Simulation summary

Calculations on PtZn$_7$ (Fm$\bar{3}$m) (biaxial ε$_∥$ = +1%, (110) plane) with SevenNet-0 (machine-learned potential) yield an energy difference ΔE with respect to the unstrained lattice of 0.078 meV atom⁻¹ and a half-trace of the in-plane stress tensor (compression negative) of 0.136 GPa.

With DFT (r2SCAN), we obtain for Cs$_2$HI (P4/mbm) (+1% biaxial (001) strain at constant perpendicular cell length) an energy difference ΔE with respect to the unstrained lattice of 0.510 meV atom⁻¹ and a half-trace of the in-plane stress tensor (compression negative) of 0.229 GPa.

With r²SCAN+D3(BJ), we obtain for W4Se5S3 (Cm) (+0.75% uniaxial strain along [010]) an energy difference ΔE with respect to the unstrained lattice of 0.672 meV atom⁻¹ and a uniaxial stress (tension positive) of 1.532 GPa.

Calculations on Al$_4$Au$_3$GeLa$_2$ (P$\bar{4}$m2) (-3% strain along the [100] axis, no transverse cell relaxation) with PET-OMat-S (machine-learned potential) yield an energy difference ΔE with respect to the unstrained lattice of 8.828 meV atom⁻¹ and a uniaxial stress (tension positive) of -4.585 GPa.

Calculations on CNb$_2$Si (P6$_3$/mmc) (biaxial ε$_∥$ = +1%, (0001) plane) with PET-OMAD-S (machine-learned potential) yield an energy difference ΔE with respect to the unstrained lattice of 2.172 meV atom⁻¹ and a half-trace of the in-plane stress tensor (compression negative) of 2.566 GPa.

With DFT (r2SCAN), we obtain for Ag$_2$Ga$_2$S$_5$Zn (Cm) (-1.5% biaxial (001) strain at constant perpendicular cell length) (remark: doubtful) an energy difference ΔE with respect to the unstrained lattice of 4.984 meV atom⁻¹.

Calculations on URuB4 (Cmmm, #65) (uniaxial strain ε = +2% along [001]) with MACE-MPA-0 (machine-learned potential) yield an energy difference ΔE with respect to the unstrained lattice of 4.505 meV atom⁻¹ and a uniaxial stress (tension positive) of 7.582 GPa.

Calculations on TlSe-type GaInTe$_2$ (biaxial ε$_∥$ = -1%, (100) plane) with DFT (r2SCAN) yield an energy difference ΔE with respect to the unstrained lattice of 1.132 meV atom⁻¹ and a half-trace of the in-plane stress tensor (compression negative) of -0.564 GPa.

With SevenNet-l3i5 (machine-learned potential), we obtain for monoclinic Nb$_{12}$O$_{29}$ (biaxial ε$_∥$ = -1.6%, (100) plane) an energy difference ΔE with respect to the unstrained lattice of 5.481 meV atom⁻¹ and a half-trace of the in-plane stress tensor (compression negative) of -3.732 GPa.

Calculations on Hf$_5$N$_4$ (I4/m) (biaxial ε$_∥$ = -3.6%, (110) plane) with CHGNet 0.3.0 (machine-learned potential) yield an energy difference ΔE with respect to the unstrained lattice of 35.12 meV atom⁻¹ and a half-trace of the in-plane stress tensor (compression negative) of -12.67 GPa.

With MACE-MPA-0 (machine-learned potential), we obtain for α-O$_2$Pb (Pbcn) (-0.8% strain applied along the [100] axis) an energy difference ΔE with respect to the unstrained lattice of 0.215 meV atom⁻¹ and a uniaxial stress (tension positive) of -0.589 GPa.

Calculations on O$_6$Pb$_2$TiZr (Pmm2) (biaxial ε$_∥$ = -1.5%, (001) plane) with MACE-MPA-0 (machine-learned potential) (remark: doubtful: it relaxed to a cell whose proportions differ from the given one's by over 8%) yield an energy difference ΔE with respect to the unstrained lattice of 1.146 meV atom⁻¹ and a half-trace of the in-plane stress tensor (compression negative) of -1.009 GPa.